First-principles data

compound, case, method, remark, result
"Ru (0001), bare", "reaction Ru(dmbd)(CO)3 → C9H9O3Ru* + H* (by C-H scission; Ru(dmbd)(CO)3 = tricarbonyl(2,3-dimethylbutadiene)ruthenium) at a full inhibitor layer of 3-hexyne (bound by hexyne → C6H9* + ½ H2; 3.2 per nm²), less one molecule per cell,, 1.57 nm² of surface per supercell", rev-vdW-DF2//r²SCAN+rVV10, not checked against measurements, "transition-state energy (relative to the separated reactants) 1.00 eV; activation barrier (from the adsorbed state) 1.46 eV; shift of the transition-state energy by the inhibitor (inhibited less uninhibited surface, each at its best site) 4.18 eV"
pristine TiN(100), "reaction [C4H7O]* + Ru(PhEt)(Et-chd) → [C4H7O]Ru(PhEt)* + Et-chd (Ru(PhEt)(Et-chd) = (1-ethyl-1,4-cyclohexadiene)(ethylbenzene)ruthenium) at a full inhibitor layer of butanal (bound by butanal → C4H7O* + ½ H2; 5.6 per nm²), 1.78 nm² of surface per supercell", r²SCAN+rVV10, "not checked against measurements; from a constrained structure, not a true saddle", transition-state energy (relative to the separated reactants) 4.48 eV
amorphous Al2O3 surface bearing 7.2 OH groups per nm², "reaction [C2H5O]* + Mo(NtBu)2(NMe2)2 → NMe2* + [C2H5O]Mo(NtBu)2(NMe2) (Mo(NtBu)2(NMe2)2 = bis(tert-butylimido)bis(dimethylamido)molybdenum) at a full inhibitor layer of ethanol (bound by EtOH + OH* → C2H5O* + H2O; 5.4 per nm²), less one molecule per cell,, 1.11 nm² of surface per supercell", rev-vdW-DF2//r²SCAN+rVV10, "not checked against measurements; from a constrained structure, not a true saddle; one patch of a glass that a learned potential made; the constraint may raise the top; the slab has a lower form", transition-state energy (relative to the separated reactants) 1.03 eV
a-Si3N4 with 4.3 NH2/nm² and 4.3 NH/nm², "reaction N-H* + MoO2Br2 → N-MoO2Br* + HBr at a full inhibitor layer of acetic acid (bound by AcOH + NH2* → C2H3O2* + NH3; 4.3 per nm²), less one molecule per cell,, 1.16 nm² of surface per supercell", HSE06-D3(BJ)//r²SCAN+rVV10, not checked against measurements; its edge-sharing tetrahedra may be unusually reactive; one patch of a glass that a learned potential made; the slab has a lower form, "transition-state energy (relative to the separated reactants) -0.18 eV; activation barrier (from the adsorbed state) 1.31 eV; shift of the transition-state energy by the inhibitor (inhibited less uninhibited surface, each at its best site) 1.01 eV; reaction energy (from the separated reactants to the adsorbed products) -0.52 eV; reaction energy (from the separated reactants to the separated products) -0.15 eV"
amorphous SiO2 surface bearing 4.1 OH groups per nm², "reaction [C2H3O2]* + MoO2Cl2 → Cl* + [C2H3O2]MoO2Cl at a full inhibitor layer of acetic acid (bound by AcOH + OH* → C2H3O2* + H2O; 3.4 per nm²), 1.45 nm² of surface per supercell", ωB97M-V//r²SCAN+rVV10, not checked against measurements; a higher saddle may lie on the way; an unconfirmed saddle; one patch of a glass that a learned potential made; the slab has a lower form, transition-state energy (relative to the separated reactants) 0.70 eV; activation barrier (from the adsorbed state) 1.51 eV
amorphous HfO2 with 6.7 OH per nm², "reaction O-H* + Hf(MeCp)2Me2 → O-Hf(MeCp)Me2* + MeCpH (Hf(MeCp)2Me2 = dimethylbis(methylcyclopentadienyl)hafnium) at a full inhibitor layer of acetic acid (bound by AcOH + OH* → C2H3O2* + H2O; 6.7 per nm²), less one molecule per cell,, 1.19 nm² cell", rev-vdW-DF2//r²SCAN+rVV10, "not checked against measurements; a higher saddle may lie on the way; a surface atom is drawn up, over an unknown barrier; from a constrained structure, not a true saddle; one patch of a glass that a learned potential made; the true top may be higher", "transition-state energy (relative to the separated reactants) 1.73 eV; activation barrier (from the adsorbed state) 2.42 eV; shift of the transition-state energy by the inhibitor (inhibited less uninhibited surface, each at its best site) 1.60 eV"
bare W(110), "reaction [C7H5O]* + HfCp(NMe2)3 → NMe2* + [C7H5O]Hf(C5H5)(NMe2)2* (HfCp(NMe2)3 = (cyclopentadienyl)tris(dimethylamido)hafnium) at a full inhibitor layer of benzaldehyde (bound by benzaldehyde → C7H5O* + ½ H2; 2.0 per nm²), 1.48 nm² cell", optB88-vdW//r²SCAN+rVV10, not checked against measurements, transition-state energy (relative to the separated reactants) 0.77 eV; activation barrier (from the adsorbed state) 1.78 eV; reaction energy (from the separated reactants to the adsorbed products) -1.07 eV
"Mo (110), bare", "reaction Mo(PhEt)2 → C16H19Mo* + H* (by C-H scission; Mo(PhEt)2 = bis(ethylbenzene)molybdenum) at a full inhibitor layer of bis(dimethylamino)dimethylsilane (bound by SiMe2(NMe2)2 → SiC6H17N2* + ½ H2; 2.0 per nm²), less one molecule per cell,, 1.54 nm² of surface per supercell", r²SCAN+rVV10, not checked against measurements; a spectator ligand has slipped on or left its metal; a structure isn't fully relaxed, "transition-state energy (relative to the separated reactants) -1.85 eV; shift of the transition-state energy by the inhibitor (inhibited less uninhibited surface, each at its best site) 1.68 eV; reaction energy (from the separated reactants to the adsorbed products) -2.34 eV"